Simulation summary

With HSE06 on r2SCAN+rVV10 geometries, we obtain for a substrate-free TiO2 film (tetragonal rutile, P42/mnm) with (001) orientation and 7 layers of cations (bare) (remark: not checked against measurements; these methods wrongly put other TiO2 phases below rutile) a total energy referenced to the bulk rutile structure (space group P42/mnm) of 595.6 meV per cation.